DFT results

Sr3MgGa3 in Cmcm by DFT (r2SCAN) -> first-neighbor distance r(Ga–Ga) 2.70 Å, Mg–Ga nearest-neighbor distance 2.90 Å, Sr–Ga nearest-neighbor distance 3.32 Å
LiMnTiF6 in P321 by r2SCAN+U -> Ti–F nearest-neighbor distance 1.96 Å, Li–F nearest-neighbor distance 2.00 Å, Mn–F nearest-neighbor distance 2.10 Å
Pd2Be in I4/mmm by DFT (r2SCAN) -> Pd–Be nearest-neighbor distance 2.40 Å
Np(PO4)F in P2_1/c by DFT (r2SCAN) -> P–O nearest-neighbor distance 1.51 Å, Np–O nearest-neighbor distance 2.21 Å, Np–F nearest-neighbor distance 2.24 Å
C12H14N2O5 in P-1 by r2SCAN+rVV10 -> H–N nearest-neighbor distance 1.02 Å, H–O nearest-neighbor distance 1.03 Å, C–H nearest-neighbor distance 1.08 Å, C–O nearest-neighbor distance 1.22 Å, O–N nearest-neighbor distance 1.23 Å, first-neighbor distance r(C–C) 1.38 Å
SrLaMnTiO6 in P2/c by r2SCAN+U -> Ti–O nearest-neighbor distance 1.92 Å, Mn–O nearest-neighbor distance 1.96 Å, La–O nearest-neighbor distance 2.47 Å, Sr–O nearest-neighbor distance 2.53 Å
MgNi2Cu in I4/mmm by DFT (r2SCAN) -> Mg–Ni nearest-neighbor distance 2.55 Å, Ni–Cu nearest-neighbor distance 2.55 Å
Zr3Fe3NiGe2 in P-62m by DFT (r2SCAN) -> Fe–Ni nearest-neighbor distance 2.44 Å, Fe–Ge nearest-neighbor distance 2.62 Å, Zr–Ni nearest-neighbor distance 2.70 Å